Calculated properties

formula & symmetry & case & method & calculated band gap [eV] & lab value \\
\hline
Mg2Pt2ZnIn & P-4m2 & - & WC & 0.00 & - \\
Ni3Fe & Pmmn & -2% equibiaxial strain in (001) & HSE06 & 0.00 & - \\
Li6TaBiO8 & Fmm2 & uniaxially strained by -2% along [010] & r²SCAN & 2.65 & - \\
Ti3TeSe & Cmcm & at the lattice parameters of V3TeSe & OFR2 & 0.00 & - \\
Sn2PtSe6 & C2/m & - & HSE06 & 1.05 & - \\
CrB-type ScSi & Cmcm & +1% biaxial strain in the (100) plane & rSCAN & 0.00 & unstrained ScSi (Cmcm): band gap 0 eV (metallic, no gap) \\
BaMn2F6 & P-31m & at the lattice parameters of PbMn2F6 & PBEsol+DMFT & 6.56 & - \\
ZnSbP & R3m & at the lattice parameters of HgSbP & HSE06 & 0.00 & - \\
Ti3CrCN & Amm2 & up-up-down spin configuration & WC & 0.00 & - \\
La3Fe2Ge4 & C2/m & - & PBEsol & 0.00 & - \\
germanium diselenide (GeSe2) & C2/c & at the lattice parameters of SiSe2 & HSE06 & 1.11 & unstrained GeSe2 (amorphous): optical gap 2.25 eV \\
MgK2SnS4 & P-42m & - & HSE06 & 2.47 & - \\